{"compound": "AlAsO4 (aluminium arsenate)", "space_group": "Cmmm, orthorhombic", "method": "r2SCAN", "θD from elastic constants [K]": 893.2}
{"compound": "1T-titanium(IV) sulfide", "method": "LDA", "remark": "without LO-TO splitting", "top zone-centre optical mode [1/cm]": 385}
{"compound": "Nb2CuC", "space_group": "P63/mmc", "method": "r2SCAN", "E_form [eV/atom]": -0.27}
{"compound": "Mo2Si4TaV", "space_group": "Pmm2, orthorhombic", "method": "r2SCAN+D3(BJ)+SOC", "density of electronic states g(E) within roughly 0.2 eV on either side of the Fermi level [states/eV per atom]": 0.516}
{"compound": "CsCl-type CoGa", "system": "(111)-plane biaxial strain: +3%, cell clamped out of plane", "method": "HSE06", "wavenumber of the lowest-lying optical phonon at the Brillouin zone centre (negative if imaginary) [1/cm]": 195.6}
{"compound": "Cu2LaNi3", "space_group": "P6/mmm, hexagonal", "system": "ε_biax = +2.4% in the (0001) plane", "method": "PBEsol", "volume per atom [Å³/atom]": 14.6}
{"compound": "Fr2CuAgTiS4", "space_group": "C222", "method": "rVV10", "volume per atom [Å³/atom]": 27.5}
{"compound": "AlFK2O2", "space_group": "P-3m1, trigonal", "method": "PET-OMat-S (machine-learned potential)", "bulk modulus K [GPa]": 87}